Computed values

formula; case; functional; remark; ΔEB(O 1s, initial state) with respect to the pristine-film O average [eV]; ΔEB(O 1s, initial state) with respect to the same site in the defect-free cell [eV]
a-InGaZnO4 model prepared by cooling at 3 K/ps; "O atom (bonded to 3 In and 1 Ga; 3.14 Å from the defect) at interstitial H (charge -1; as H on metal; nearest metals Zn at 1.8 Å, Zn at 2.0 Å, Ga at 2.0 Å, Ga at 2.8 Å and Zn at 3.1 Å)"; r²SCAN; "not checked against measurements; a learned potential made the glass; usually not the lowest form at this charge; without the cell's charged background, about 0.2 eV higher per unit of positive charge; with the core hole its sign may differ"; 0.03; -0.04